tungsten(VI) oxide in #167 by DFT-LDA -> calculated band gap 0.9 eV; vs experiment: WO3 (P21/c): band gap = 2.6 eV
Cs3H2F in #71, (001) slab, t_film = 6.5 Å by HSE06 hybrid DFT -> calculated band gap 2.6 eV
ReW2TaSe8 in #25 by rVV10 -> calculated band gap 0.0 eV
Rb2SrSnTe4 in I-42m, (100) surface, 13.0 Å film by DFT-LDA -> calculated band gap 1.3 eV
ordered CuSbSe0.75S0.25Te in #6 by HSE06+D3(BJ) -> calculated band gap 0.8 eV
lithium chloride in #136 by DFT-LDA -> calculated band gap 5.5 eV; vs experiment: LiCl (phase not stated): band gap = 9.4 eV (minimum gap)
RuNb2 in #164, (10-10) slab, t_film = 7.8 Å by r2SCAN meta-GGA -> calculated band gap 0.0 eV
Pd3Co in #139, (100) slab, t_film = 3.8 Å by PBEsol+SOC -> calculated band gap 0.0 eV
Na3H2I, (100)-oriented film, thickness t ≈ 9 Å (ordered-cell indices), Rb substitution at the outermost Na sites by HSE06 hybrid DFT -> calculated band gap 3.6 eV
ZnLaSi in #187, (11-20) slab, t_film = 23.0 Å by AM05 -> calculated band gap 0.0 eV
CuRuCaSi2 in #119, (100) slab, t_film = 6.0 Å by r2SCAN meta-GGA -> calculated band gap 0.0 eV
NbRuAu in Cmcm, (100) surface, 7.6 Å film by HSE06 hybrid DFT -> calculated band gap 0.0 eV
FeIr3Ga2 in P4/mmm, (101) surface, 5.7 Å film by r2SCAN meta-GGA -> calculated band gap 0.0 eV
Al3TaTi2 in #65, (010) slab, t_film = 17.8 Å by HISS -> calculated band gap 0.0 eV
ZrSc3 in #187, (11-20) slab, t_film = 6.5 Å by HSE06 hybrid DFT -> calculated band gap 0.0 eV
1T-platinum disulfide in #164 by DFT-LDA -> calculated band gap 0.2 eV; vs experiment: band gap = 0.95 eV